[r²SCAN+rVV10] YMnTe3 (P21/m, #11): mass per unit volume = 6.32 g/cm^3, decomposition energy ΔEd (compound minus competing phases) = 86 meV atom⁻¹, atomisation energy per atom = 4.06 eV atom⁻¹, density of states at the Fermi level = 0.12 per eV per atom
[r²SCAN+DMFT at 600 K with a fixed double counting] W3CrPt8 (Pmmm, #47), double counting: fixed, bands: r2scan, kelvin: 600: minimum of the magnetic-ion character at the VBM and at the CBM (DMFT, 0 if gapless or if the gap is set by a wide band) = 0.00 %
[r²SCAN+U+rVV10] VI3 (P63/mcm, #193) (remark: not an altermagnet): transport spin polarization for the optimal current direction = 0.00 %, largest altermagnetic splitting between spin-up and spin-down bands = 0.00 eV, average altermagnetic spin splitting = 0.000 eV
[DFT-r2SCAN] Ca3Sb (P-3m1, #164): mass per unit volume = 2.71 g/cm^3, decomposition energy ΔEd (compound minus competing phases) = 183 meV atom⁻¹, atomisation energy per atom = 2.81 eV atom⁻¹, density of states at the Fermi level = 0.48 per eV per atom